Simulation summary

| Formula | Space group | Method | Theoretical smallest valence-to-conduction band separation at the same k-point [eV] |
|---|---|---|---|
| orthorhombic CdSeO4 (cadmium selenate) | #63 | DFT-HSE06 | 4.24 |